Simulation summary

gaseous MoCp2Me2 (name: bis(cyclopentadienyl)dimethylmolybdenum) was studied in G0W0@ωB97X-D3(BJ)//ωB97X-D3(BJ) (remark: not checked against measurements), where its binding energy of the occupied level numbered 7 from the HOMO, degenerate sets counted once equals 12.1 eV, its binding energy of the occupied level numbered 8 from the HOMO, degenerate sets counted once equals 13.0 eV, its binding energy of the occupied level numbered 9 from the HOMO, degenerate sets counted once equals 13.2 eV, its binding energy of the occupied level numbered 10 from the HOMO, degenerate sets counted once equals 13.5 eV, its binding energy of the occupied level numbered 11 from the HOMO, degenerate sets counted once equals 13.8 eV and its binding energy of the occupied level numbered 12 from the HOMO, degenerate sets counted once equals 14.0 eV.
Within G0W0@ωB97X-D3(BJ)//ωB97X-D3(BJ), gaseous Ge(Me-amd)2 (name: bis(N,N'-dimethylacetamidinato)germanium) is found to have a binding energy of the occupied level numbered 7 from the HOMO, degenerate sets counted once of 13.3 eV, a binding energy of the occupied level numbered 8 from the HOMO, degenerate sets counted once of 13.4 eV, a binding energy of the occupied level numbered 9 from the HOMO, degenerate sets counted once of 13.9 eV, a binding energy of the occupied level numbered 10 from the HOMO, degenerate sets counted once of 14.1 eV, a binding energy of the occupied level numbered 11 from the HOMO, degenerate sets counted once of 14.5 eV and a binding energy of the occupied level numbered 12 from the HOMO, degenerate sets counted once of 15.4 eV.
Within G0W0@ωB97X-D3(BJ)//ωB97X-D3(BJ), gaseous GeH2Et2 (name: diethylgermane) is found to have a binding energy of the occupied level numbered 7 from the HOMO, degenerate sets counted once of 15.3 eV, a binding energy of the occupied level numbered 8 from the HOMO, degenerate sets counted once of 15.6 eV and a binding energy of the occupied level numbered 9 from the HOMO, degenerate sets counted once of 17.2 eV.
gaseous TaF4(NCO) (name: tetrafluoro(isocyanato)tantalum) was studied in G0W0@ωB97X-D3(BJ)//ωB97X-D3(BJ) (remark: not checked against measurements), where its binding energy of the occupied level numbered 7 from the HOMO, degenerate sets counted once equals 17.2 eV, its binding energy of the occupied level numbered 8 from the HOMO, degenerate sets counted once equals 17.3 eV, its binding energy of the occupied level numbered 9 from the HOMO, degenerate sets counted once equals 17.4 eV, its binding energy of the occupied level numbered 10 from the HOMO, degenerate sets counted once equals 17.4 eV, its binding energy of the occupied level numbered 11 from the HOMO, degenerate sets counted once equals 17.8 eV and its binding energy of the occupied level numbered 12 from the HOMO, degenerate sets counted once equals 18.2 eV.
Within G0W0@ωB97X-D3(BJ)//ωB97X-D3(BJ), gaseous IrMe(CO) (name: carbonyl(methyl)iridium) (remark: not checked against measurements) is found to have a binding energy of the occupied level numbered 7 from the HOMO, degenerate sets counted once of 14.4 eV, a binding energy of the occupied level numbered 8 from the HOMO, degenerate sets counted once of 15.3 eV, a binding energy of the occupied level numbered 9 from the HOMO, degenerate sets counted once of 16.0 eV, a binding energy of the occupied level numbered 10 from the HOMO, degenerate sets counted once of 18.8 eV, a binding energy of the occupied level numbered 11 from the HOMO, degenerate sets counted once of 22.3 eV and a binding energy of the occupied level numbered 12 from the HOMO, degenerate sets counted once of 34.0 eV.
Within G0W0@ωB97X-D3(BJ)//ωB97X-D3(BJ), gaseous Ru(CO)(N2) (name: carbonyl(dinitrogen)ruthenium) (remark: not checked against measurements) is found to have a binding energy of the occupied level numbered 7 from the HOMO, degenerate sets counted once of 15.0 eV, a binding energy of the occupied level numbered 8 from the HOMO, degenerate sets counted once of 16.3 eV, a binding energy of the occupied level numbered 9 from the HOMO, degenerate sets counted once of 16.9 eV, a binding energy of the occupied level numbered 10 from the HOMO, degenerate sets counted once of 18.2 eV, a binding energy of the occupied level numbered 11 from the HOMO, degenerate sets counted once of 20.1 eV and a binding energy of the occupied level numbered 12 from the HOMO, degenerate sets counted once of 33.9 eV.
Within G0W0@ωB97X-D3(BJ)//ωB97X-D3(BJ), gaseous SiH2(OSiMe3) (name: dihydrido(trimethylsiloxo)silicon) (remark: not checked against measurements) is found to have a binding energy of the occupied level numbered 7 from the HOMO, degenerate sets counted once of 13.5 eV, a binding energy of the occupied level numbered 8 from the HOMO, degenerate sets counted once of 13.7 eV, a binding energy of the occupied level numbered 9 from the HOMO, degenerate sets counted once of 13.7 eV, a binding energy of the occupied level numbered 10 from the HOMO, degenerate sets counted once of 14.2 eV, a binding energy of the occupied level numbered 11 from the HOMO, degenerate sets counted once of 14.7 eV and a binding energy of the occupied level numbered 12 from the HOMO, degenerate sets counted once of 14.7 eV.
gaseous ReBr4 (name: rhenium tetrabromide) was studied in G0W0@ωB97X-D3(BJ)//ωB97X-D3(BJ) (remark: not checked against measurements), where its binding energy of the occupied level numbered 7 from the HOMO, degenerate sets counted once equals 11.7 eV, its binding energy of the occupied level numbered 8 from the HOMO, degenerate sets counted once equals 11.8 eV, its binding energy of the occupied level numbered 9 from the HOMO, degenerate sets counted once equals 11.9 eV, its binding energy of the occupied level numbered 10 from the HOMO, degenerate sets counted once equals 12.3 eV, its binding energy of the occupied level numbered 11 from the HOMO, degenerate sets counted once equals 12.5 eV and its binding energy of the occupied level numbered 12 from the HOMO, degenerate sets counted once equals 12.9 eV.
gaseous SePhCl (name: chloro(phenyl)selenium) was studied in G0W0@ωB97X-D3(BJ)//ωB97X-D3(BJ), where its binding energy of the occupied level numbered 7 from the HOMO, degenerate sets counted once equals 12.9 eV, its binding energy of the occupied level numbered 8 from the HOMO, degenerate sets counted once equals 13.5 eV, its binding energy of the occupied level numbered 9 from the HOMO, degenerate sets counted once equals 14.3 eV, its binding energy of the occupied level numbered 10 from the HOMO, degenerate sets counted once equals 15.0 eV, its binding energy of the occupied level numbered 11 from the HOMO, degenerate sets counted once equals 15.6 eV and its binding energy of the occupied level numbered 12 from the HOMO, degenerate sets counted once equals 15.9 eV.
gaseous InMe(SH) (name: methyl(sulfanyl)indium) was studied in G0W0@ωB97X-D3(BJ)//ωB97X-D3(BJ) (remark: not checked against measurements), where its binding energy of the occupied level numbered 7 from the HOMO, degenerate sets counted once equals 13.7 eV, its binding energy of the occupied level numbered 8 from the HOMO, degenerate sets counted once equals 13.9 eV, its binding energy of the occupied level numbered 9 from the HOMO, degenerate sets counted once equals 14.2 eV, its binding energy of the occupied level numbered 10 from the HOMO, degenerate sets counted once equals 14.2 eV, its binding energy of the occupied level numbered 11 from the HOMO, degenerate sets counted once equals 21.6 eV and its binding energy of the occupied level numbered 12 from the HOMO, degenerate sets counted once equals 21.8 eV.